Task: estimate the PET-OMat-S (machine-learned potential) result for monoclinic Au5Rh3Ti4 (C2/m).
Answer: incompressibility 160 GPa

Q: What does DFT-PBEsol give for trigonal BeLiKTe2 (P3m1)?
A: The incompressibility is 28 GPa.

Q: What does DFT-PBEsol give for BaZnGe3 (I4mm)?
A: The incompressibility is 60 GPa.

Task: estimate the DFT-PBEsol result for trigonal BaCsSbBr6 (P312).
Answer: incompressibility 9 GPa

Task: estimate the PET-MAD-S 1.6 (machine-learned potential) result for rhombohedral Al2In3As4Sb (R3m).
Answer: incompressibility 58 GPa

Q: What does DFT-PBEsol give for VW3 (P4/mmm)?
A: The incompressibility is 296 GPa.

Task: estimate the DFT-PBEsol result for trigonal Pb4SiGe3 (P3m1).
Answer: incompressibility 43 GPa

Task: estimate the DFT-PBEsol result for tetragonal RuMnTiHf (P4mm).
Answer: incompressibility 198 GPa

Task: estimate the DFT-HSE06 result for cubic Ir7Mo (Fm-3m).
Answer: incompressibility 390 GPa

Task: estimate the DFT-PBEsol result for Li4Mg2Cd2Bi3Sb (Fmm2).
Answer: incompressibility 36 GPa

Task: estimate the SevenNet-l3i5 (machine-learned potential) result for In2Ga3Sb5 (I-4m2).
Answer: incompressibility 28 GPa

Q: What does DFT-PBEsol give for Mg6SiAl (P4/mmm)?
A: The incompressibility is 49 GPa.

Task: estimate the DFT-PBEsol result for monoclinic InScK2O4 (P2/m).
Answer: incompressibility 100 GPa

Q: What does DFT-PBEsol give for tetragonal NiRh2LaB (P4/mmm)?
A: The incompressibility is 175 GPa.

Task: estimate the rVV10 result for rhombohedral ZrSn2SiO6 (R3).
Answer: incompressibility 46 GPa

Task: estimate the DFT (LDA) result for hexagonal LiKTe (P6_3/mmc).
Answer: incompressibility 23 GPa

Task: estimate the PET-OMat-S (machine-learned potential) result for tetragonal GaTiAs (P4/nmm).
Answer: incompressibility 102 GPa

Task: estimate the DFT-PBEsol result for FeNiZn2 (P4/mmm).
Answer: incompressibility 163 GPa

Q: What does DFT-PBEsol give for triclinic GaRb2CsF6 (P-1)?
A: The incompressibility is 32 GPa.

Task: estimate the AFQMC result for cubic perovskite ZnRbF3 (Pm-3m).
Answer: incompressibility 86 GPa

Task: estimate the DFT-PBEsol result for tetragonal Cu2PtNb (P4/mmm).
Answer: incompressibility 194 GPa

Q: What does DFT-PBEsol give for monoclinic AgKRbP (P2_1/m)?
A: The incompressibility is 24 GPa.

Task: estimate the SevenNet-0 (machine-learned potential) result for monoclinic In4NiCuAg6 (Cm).
Answer: incompressibility 81 GPa

Q: What does DFT-PBEsol give for orthorhombic AlGa2In2Sb5 (Imm2)?
A: The incompressibility is 48 GPa.

Task: estimate the DFT-PBEsol result for MgCaTe2 (P4/mmm).
Answer: incompressibility 44 GPa

Task: estimate the DFT-PBEsol result for tetragonal InScN2 (P4/nmm).
Answer: incompressibility 195 GPa

Q: What does SevenNet-0 (machine-learned potential) give for InGa2AlSb2As2 (Cm)?
A: The incompressibility is 46 GPa.

Task: estimate the PET-MAD-S 1.6 (machine-learned potential) result for CsCdP (P4/nmm).
Answer: incompressibility 24 GPa

Q: What does PET-MAD-S 1.6 (machine-learned potential) give for InGaBP3 (Cm)?
A: The incompressibility is 92 GPa.

Task: estimate the SevenNet-l3i5 (machine-learned potential) result for trigonal Sn2TiBa3O9 (P-3m1).
Answer: incompressibility 147 GPa

Task: estimate the DFT-PBEsol result for monoclinic Mg2Ge2PBi2As (C2).
Answer: incompressibility 44 GPa

Q: What does DFT-HSE06 give for cubic Ag4ScMg (F-43m)?
A: The incompressibility is 81 GPa.